formula & system & theory & remark & result \\
\hline
bare W(110) & reaction Hf(NMe2)4 → C8H23HfN4* + H* (by C-H scission; Hf(NMe2)4 = tetrakis(dimethylamido)hafnium) at a full inhibitor layer of imidazole (bound by imidazole → C3H3N2* + ½ H2; 6.1 per nm²), less one molecule per cell,, 1.48 nm² cell, gas at 10 Pa & transition-state theory on optB88-vdW//r²SCAN+rVV10 & not checked against measurements; a product has no bond to the surface, and might desorb; assumes that the H is carried off; the inhibitors move aside, over an unknown barrier; with estimated vibrations & log10 of the net rate per site in s⁻¹, ignoring competing reactions (150 °C) -15.7; log10 of the net rate per site in s⁻¹, ignoring competing reactions (250 °C) -14.0; log10 of the net rate per site in s⁻¹, ignoring competing reactions (350 °C) -12.8 \\
Si(100)(2×1) saturated with one OH/H pair per dimer (all OH on one side of the row) & reaction O-H* + Hf(NEtMe)4 → O-Hf(NEtMe)3* + HNEtMe (Hf(NEtMe)4 = tetrakis(ethylmethylamido)hafnium), 1.18 nm² cell, gas at 10 Pa & transition-state theory on optB88-vdW//r²SCAN+rVV10 & r2SCAN+rVV10 missed its lab check on sticking probabilities; an upper limit; crowded by its periodic images; no saddle was found & log10 of the net rate per site in s⁻¹, ignoring competing reactions (150 °C) 4.1; log10 of the net rate per site in s⁻¹, ignoring competing reactions (250 °C) 4.1; log10 of the net rate per site in s⁻¹, ignoring competing reactions (350 °C) 4.0; log10 of the net rate per site in s⁻¹, ignoring competing reactions (450 °C) 4.0 \\
amorphous TiO2 with 4.1 OH per nm² plus the O-MoOCl3* groups left by O-H* + MoOCl4 → O-MoOCl3* + HCl & reaction MoOCl3* + H2 → MoHCl3(OH)*, 1.46 nm² cell, gas at 10 Pa & transition-state theory on rev-vdW-DF2//r²SCAN+rVV10 & not checked against measurements; one patch of a glass that a learned potential made; the product can fall back, so it assumes a further step that takes 1 s; with estimated vibrations & log10 of the net rate per site in s⁻¹, ignoring competing reactions (150 °C) -18.8; log10 of the net rate per site in s⁻¹, ignoring competing reactions (250 °C) -17.2; log10 of the net rate per site in s⁻¹, ignoring competing reactions (350 °C) -16.1; log10 of the net rate per site in s⁻¹, ignoring competing reactions (450 °C) -15.2 \\
amorphous HfO2 with 6.7 OH per nm² & reaction O-H* + HfCl4 → O-HfCl3* + HCl at a full inhibitor layer of butylamine (bound by BuNH2 + OH* → C4H10N* + H2O; 4.2 per nm²), 1.19 nm² cell, gas at 10 Pa & transition-state theory on r²SCAN+rVV10 & not checked against measurements; from a constrained structure, not a true saddle; one patch of a glass that a learned potential made; the top may be a constrained point on the way into the layer; with estimated vibrations & log10 of the net rate per site in s⁻¹, ignoring competing reactions (150 °C) 2.4; log10 of the net rate per site in s⁻¹, ignoring competing reactions (250 °C) 1.8; log10 of the net rate per site in s⁻¹, ignoring competing reactions (350 °C) 1.4 \\
bare Ru(0001) slab & reaction [C2H2N3]H* + Ru(EtCp)2 → [C2H2N3]Ru(EtCp)* + EtCpH (Ru(EtCp)2 = bis(ethylcyclopentadienyl)ruthenium) at a full inhibitor layer of 1,2,4-triazole (bound by triazole → C2H3N3*; 3.8 per nm²), 1.57 nm² cell, gas at 10 Pa & transition-state theory on rev-vdW-DF2//r²SCAN+rVV10 & not checked against measurements; the product can fall back, so it assumes a further step that takes 1 s; with estimated vibrations & log10 of the net rate per site in s⁻¹, ignoring competing reactions (150 °C) -30.1; log10 of the net rate per site in s⁻¹, ignoring competing reactions (250 °C) -23.6; log10 of the net rate per site in s⁻¹, ignoring competing reactions (350 °C) -19.1 \\
bare TiN(100) slab & reaction [C2H5O]* + Mo(CO)6 → [C2H5O]Mo(CO)5* + CO at a full inhibitor layer of ethanol (bound by EtOH → C2H5O* + ½ H2; 6.7 per nm²), 1.78 nm² cell, gas at 10 Pa & transition-state theory on rev-vdW-DF2//r²SCAN+rVV10 & not checked against measurements; from a constrained structure, not a true saddle; its electronic state is in doubt; the final products' energy is unknown; with estimated vibrations & log10 of the net rate per site in s⁻¹, ignoring competing reactions (150 °C) -52.3; log10 of the net rate per site in s⁻¹, ignoring competing reactions (250 °C) -42.7; log10 of the net rate per site in s⁻¹, ignoring competing reactions (350 °C) -36.1 \\
(110) face of molybdenum with a half monolayer of atomic oxygen adsorbed in threefold hollow positions (2×1 periodicity) & reaction MoCl5 → MoCl4* + Cl* at a full inhibitor layer of butanethiol (bound by BuSH → C4H9S* + ½ H2; 5.0 per nm²), less one molecule per cell,, 1.82 nm² cell, gas at 10 Pa & transition-state theory on optB88-vdW//r²SCAN+rVV10 & not checked against measurements; a product has no bond to the surface, and might desorb; an unconfirmed saddle; each molecule is taken to wait as the bound ion; the adsorbed precursor is ionized, so this holds only at about one per cell; the product can fall back, so it assumes a further step that takes 1 s; the reference layer relaxed to a lower form; with estimated vibrations & log10 of the net rate per site in s⁻¹, ignoring competing reactions (250 °C) -1.3; log10 of the net rate per site in s⁻¹, ignoring competing reactions (400 °C) -3.5; log10 of the net rate per site in s⁻¹, ignoring competing reactions (550 °C) -5.4 \\
bare NiAl(110) slab & reaction [C4H9S]* + MoCl5 → Cl* + [C4H9S]MoCl4 at a full inhibitor layer of butanethiol (bound by BuSH → C4H9S* + ½ H2; 6.5 per nm²), 0.92 nm² cell, gas at 10 Pa & transition-state theory on optB88-vdW//r²SCAN+rVV10 & not checked against measurements; an inhibitor lifts off the surface, over an unknown barrier; from a constrained structure, not a true saddle; includes a rearrangement of the surface; the adsorbed precursor is ionized, so this holds only at about one per cell; the separated products may be too high; the top is only an upper limit; the top may be a constrained point on the way into the layer; with estimated vibrations & log10 of the net rate per site in s⁻¹, ignoring competing reactions (250 °C) -11.0; log10 of the net rate per site in s⁻¹, ignoring competing reactions (400 °C) -8.7; log10 of the net rate per site in s⁻¹, ignoring competing reactions (550 °C) -7.1 \\
hydroxylated (-111) surface of monoclinic ZrO2, with 4.5 bridging OH groups per nm² & reaction O-H* + MoO2(acac)2 → O-MoO2(acac)* + Hacac (MoO2(acac)2 = bis(acetylacetonato)dioxomolybdenum), 1.33 nm² cell, gas at 10 Pa & transition-state theory on r²SCAN+rVV10 & this method missed its lab check on sticking probabilities; includes a rearrangement of the surface; with estimated vibrations & log10 of the net rate per site in s⁻¹, ignoring competing reactions (150 °C) 2.5; log10 of the net rate per site in s⁻¹, ignoring competing reactions (250 °C) 4.0; log10 of the net rate per site in s⁻¹, ignoring competing reactions (350 °C) 4.1; log10 of the net rate per site in s⁻¹, ignoring competing reactions (450 °C) 4.0 \\
β-Si3N4(0001) with 6.0 OH and 6.0 NH per nm², carrying the product of O-H* + MoCp2H2 → O-MoH(C5H5)2* + H2 & reaction MoH(C5H5)2* + H2 → MoH2(C5H5)* + CpH, 1.50 nm² cell, gas at 10 Pa & transition-state theory on optB88-vdW//r²SCAN+rVV10 & not checked against measurements; the slab has a lower form; with estimated vibrations & log10 of the net rate per site in s⁻¹, ignoring competing reactions (150 °C) -20.7; log10 of the net rate per site in s⁻¹, ignoring competing reactions (250 °C) -16.3; log10 of the net rate per site in s⁻¹, ignoring competing reactions (350 °C) -13.3; log10 of the net rate per site in s⁻¹, ignoring competing reactions (450 °C) -11.1 \\
dried non-crystalline SiO2 featuring exposed, strained Si sites and free OH groups at an areal density of 1.4 nm⁻² & reaction Hf(MeCp)2Me(OMe) → Hf(MeCp)2(OMe)* + Me* (opening one of the surface's Si-O bonds; Hf(MeCp)2Me(OMe) = methoxo(methyl)bis(methylcyclopentadienyl)hafnium), 1.45 nm² cell, gas at 10 Pa & transition-state theory on r²SCAN+rVV10 & this method missed its lab check on sticking probabilities; a higher saddle may lie on the way; one patch of a glass that a learned potential made; the slab has a lower form & log10 of the net rate per site in s⁻¹, ignoring competing reactions (150 °C) 3.1; log10 of the net rate per site in s⁻¹, ignoring competing reactions (250 °C) 4.0; log10 of the net rate per site in s⁻¹, ignoring competing reactions (350 °C) 3.9; log10 of the net rate per site in s⁻¹, ignoring competing reactions (450 °C) 3.1 \\
amorphous MoO3 with 4.1 OH per nm² (a model of molybdenum's native oxide) & reaction [C5H5N]* + Ru(tmm)(CO)3 → [C5H5N]Ru(tmm)(CO)2* + CO (Ru(tmm)(CO)3 = tricarbonyl(trimethylenemethane)ruthenium) at a full inhibitor layer of pyridine (bound by pyridine → C5H4N* + H*; 2.0 per nm²), 1.46 nm² cell, gas at 10 Pa & transition-state theory on r²SCAN+rVV10 & not checked against measurements; a structure isn't fully relaxed; from a constrained structure, not a true saddle; one patch of a glass that a learned potential made; with estimated vibrations & log10 of the net rate per site in s⁻¹, ignoring competing reactions (150 °C) -18.9; log10 of the net rate per site in s⁻¹, ignoring competing reactions (250 °C) -15.4; log10 of the net rate per site in s⁻¹, ignoring competing reactions (350 °C) -13.0 \\